Simulation summary

harmonic transition-state theory on optB88-vdW//rev-vdW-DF2 gives the reaction MoH2(EtCp)2* → MoH2(EtCp)* + (EtCp)* on Mo(110) precovered with 9.1 H per nm² (1.75 nm² cell) (remark: the same calculation in rev-vdW-DF2 missed its lab check on clean surfaces' barriers; only an estimate, as no saddle converged; may be too fast, as any rise to the separated fragments isn't counted) a log10 of the reactive sticking coefficient at 300 °C, neglecting site blocking by the layer of 0.0.